When the reaction Rh(CH2CHCHCH2)(Cp)* → Rh(CH2CHCHCH)(Cp)* + H* on Rh(111) is calculated with harmonic transition-state theory on r2SCAN+rVV10//rev-vdW-DF2 (remark: the same calculation in rev-vdW-DF2 missed its lab check on barriers; DFT didn't follow the whole path; the slab's lower magnetic state isn't used), the log10 of the forward rate constant in s⁻¹ (200 °C) is 8.3, the log10 of the forward rate constant in s⁻¹ (300 °C) is 9.0, the log10 of the forward rate constant in s⁻¹ (400 °C) is 9.6, the log10 of the backward rate constant in s⁻¹ (300 °C, per site at unit coverages) is 2.2 and the log10 of the reaction probability per collision from the gas (300 °C) is 0.0.

We ran harmonic transition-state theory on rev-vdW-DF2 on the dissociation of adsorbed CH3NH into adsorbed CH3 and NH on Si-terminated ZrSi2(021) (lattice parameters c < a < b) (remark: this method missed its lab check on barriers) and found that its log10 of the forward rate constant in s⁻¹ (200 °C) is -9.3, its log10 of the forward rate constant in s⁻¹ (300 °C) is -5.3, its log10 of the forward rate constant in s⁻¹ (400 °C) is -2.5 and its log10 of the backward rate constant in s⁻¹ (300 °C, per site at unit coverages) is -13.3.

We ran harmonic transition-state theory on optB88-vdW//rev-vdW-DF2 on loss of one I atom from adsorbed AlCl2I to the surface, forming AlCl2* and I*, on Al-terminated Al3Ta(110) (remark: the same calculation in rev-vdW-DF2 missed its lab check on barriers) and found that its log10 of the forward rate constant in s⁻¹ (200 °C) is 8.4, its log10 of the forward rate constant in s⁻¹ (300 °C) is 9.2, its log10 of the forward rate constant in s⁻¹ (400 °C) is 9.8, its log10 of the backward rate constant in s⁻¹ (300 °C, per site at unit coverages) is 11.5 and its log10 of the reaction probability per collision from the gas (300 °C) is 0.0.

We ran harmonic transition-state theory on optB88-vdW//rev-vdW-DF2 on CHNH* → CH* + NH* on Si-terminated RhSi(011) (MnP-type, b < a < c) (remark: the same calculation in rev-vdW-DF2 missed its lab check on barriers) and found that its log10 of the forward rate constant in s⁻¹ (200 °C) is -5.0, its log10 of the forward rate constant in s⁻¹ (300 °C) is -1.8, its log10 of the forward rate constant in s⁻¹ (400 °C) is 0.4 and its log10 of the backward rate constant in s⁻¹ (300 °C, per site at unit coverages) is 9.2.

We ran harmonic transition-state theory on RPBE//rev-vdW-DF2 on cleavage of chlorine from surface-bound SiCl2I, with SiClI and Cl both staying adsorbed, on tetragonal WSi2(112) terminated by silicon (remark: the saddle has no imaginary mode on a rigid slab) and found that its log10 of the forward rate constant in s⁻¹ (200 °C) is 8.1, its log10 of the forward rate constant in s⁻¹ (300 °C) is 8.8, its log10 of the forward rate constant in s⁻¹ (400 °C) is 9.4 and its log10 of the backward rate constant in s⁻¹ (300 °C, per site at unit coverages) is 6.3.

We ran harmonic transition-state theory on RPBE//rev-vdW-DF2 on the decomposition step of surface-bound cyclic CH2CH2CH2CH2CH2CH to cyclic CH2CH2CH2CH2CHCH plus adsorbed H on N/Ti-terminated TiN(100) and found that its log10 of the forward rate constant in s⁻¹ (200 °C) is 1.2, its log10 of the forward rate constant in s⁻¹ (300 °C) is 3.4, its log10 of the forward rate constant in s⁻¹ (400 °C) is 4.9 and its log10 of the backward rate constant in s⁻¹ (300 °C, per site at unit coverages) is 7.6.

When the reaction SiF4* → SiF3* + F* on Ru/Si-terminated CsCl-type RuSi(110) is calculated with harmonic transition-state theory on optB88-vdW//rev-vdW-DF2 (remark: the same calculation in rev-vdW-DF2 missed its lab check on barriers; DFT didn't follow the whole path), the log10 of the forward rate constant in s⁻¹ (200 °C) is 2.5, the log10 of the forward rate constant in s⁻¹ (300 °C) is 4.1, the log10 of the forward rate constant in s⁻¹ (400 °C) is 5.3, the log10 of the backward rate constant in s⁻¹ (300 °C, per site at unit coverages) is 1.1 and the log10 of the reaction probability per collision from the gas (300 °C) is -8.5.

When Ru–H bond scission of RuH* to Ru* + H* over the Al termination of RuAl(100) is calculated with harmonic transition-state theory on rev-vdW-DF2 (remark: this method missed its lab check on barriers), the log10 of the forward rate constant in s⁻¹ (200 °C) is 5.2, the log10 of the forward rate constant in s⁻¹ (300 °C) is 6.5, the log10 of the forward rate constant in s⁻¹ (400 °C) is 7.4 and the log10 of the backward rate constant in s⁻¹ (300 °C, per site at unit coverages) is 9.0.

When COH* → OH* + C* on the Al-terminated θ-CuAl2 (001) surface is calculated with harmonic transition-state theory on optB88-vdW//rev-vdW-DF2 (remark: the same calculation in rev-vdW-DF2 missed its lab check on barriers), the log10 of the forward rate constant in s⁻¹ (200 °C) is 9.5, the log10 of the forward rate constant in s⁻¹ (300 °C) is 10.0, the log10 of the forward rate constant in s⁻¹ (400 °C) is 10.4 and the log10 of the backward rate constant in s⁻¹ (300 °C, per site at unit coverages) is -4.3.

We ran harmonic transition-state theory on rev-vdW-DF2 on the elementary step Ru(CH2C(CH)CH2)(CO)3* → Ru(CO)3* + CH2C(CH)CH2* over the Ru(10-11) slab (remark: this method missed its lab check on barriers; only an estimate, as no saddle converged) and found that its log10 of the forward rate constant in s⁻¹ (200 °C) is 8.2, its log10 of the forward rate constant in s⁻¹ (300 °C) is 9.0 and its log10 of the forward rate constant in s⁻¹ (400 °C) is 9.6.

We ran harmonic transition-state theory on rev-vdW-DF2 on the reaction chd* → cyclo[CH2CHCHCHCHCH]* + H* on Mo(321) (chd: 1,3-cyclohexadiene) (remark: this method missed its lab check on barriers) and found that its log10 of the forward rate constant in s⁻¹ (200 °C) is 8.8, its log10 of the forward rate constant in s⁻¹ (300 °C) is 9.4, its log10 of the forward rate constant in s⁻¹ (400 °C) is 9.9, its log10 of the backward rate constant in s⁻¹ (300 °C, per site at unit coverages) is 4.1 and its log10 of the reaction probability per collision from the gas (300 °C) is 0.0.

When CH3N(C)CH2(ads) → CH3NC(ads) + CH2(ads) on Ir(111) is calculated with harmonic transition-state theory on rev-vdW-DF2 (remark: this method missed its lab check on barriers; the barrier may be too low, as DFT didn't follow the whole path), the log10 of the forward rate constant in s⁻¹ (200 °C) is 5.6, the log10 of the forward rate constant in s⁻¹ (300 °C) is 7.1, the log10 of the forward rate constant in s⁻¹ (400 °C) is 8.1 and the log10 of the backward rate constant in s⁻¹ (300 °C, per site at unit coverages) is 4.5.

We ran harmonic transition-state theory on RPBE//rev-vdW-DF2 on the Ta(CH3NCH2)_ads → Ta_ads + CH3NCH2_ads step on the Si-terminated TaSi2(10-12) surface and found that its log10 of the forward rate constant in s⁻¹ (200 °C) is -10.1, its log10 of the forward rate constant in s⁻¹ (300 °C) is -6.2, its log10 of the forward rate constant in s⁻¹ (400 °C) is -3.4 and its log10 of the backward rate constant in s⁻¹ (300 °C, per site at unit coverages) is 4.5.

When the reaction Ir(CH2CHCH2)(CO)* → Ir(CH2CHCH2)* + CO* on Si-terminated IrSi(011) (axes b < a < c) is calculated with harmonic transition-state theory on optB88-vdW//rev-vdW-DF2 (remark: the same calculation in rev-vdW-DF2 missed its lab check on barriers; the barrier may be too low, as DFT didn't follow the whole path), the log10 of the forward rate constant in s⁻¹ (200 °C) is 4.1, the log10 of the forward rate constant in s⁻¹ (300 °C) is 5.7, the log10 of the forward rate constant in s⁻¹ (400 °C) is 6.8 and the log10 of the backward rate constant in s⁻¹ (300 °C, per site at unit coverages) is 8.0.

When SiH3CH2CHCH2* → CH2CHCH2* + SiH3* on Ni-terminated δ-Ni2Si(100) (lattice parameters b < a < c) is calculated with harmonic transition-state theory on optB88-vdW//rev-vdW-DF2 (remark: the same calculation in rev-vdW-DF2 missed its lab check on barriers; the barrier may be too low, as DFT didn't follow the whole path; it probably has a faster way to split), the log10 of the forward rate constant in s⁻¹ (200 °C) is -0.1, the log10 of the forward rate constant in s⁻¹ (300 °C) is 2.2, the log10 of the forward rate constant in s⁻¹ (400 °C) is 3.9, the log10 of the backward rate constant in s⁻¹ (300 °C, per site at unit coverages) is 0.9 and the log10 of the reaction probability per collision from the gas (300 °C) is 0.0.

We ran harmonic transition-state theory on RPBE//rev-vdW-DF2 on the reaction Al(CH3CH(CH2)CH3)2(acac)* → Al(CH3CH(CH2)CH3)(acac)* + CH3CH(CH2)CH3* on Al/Rh-terminated RhAl(110) (acac: acetylacetonate) (remark: only an estimate, as no saddle converged; the reactant is unbound in this method, so this means little) and found that its log10 of the forward rate constant in s⁻¹ (200 °C) is 5.6, its log10 of the forward rate constant in s⁻¹ (300 °C) is 6.8 and its log10 of the forward rate constant in s⁻¹ (400 °C) is 7.6.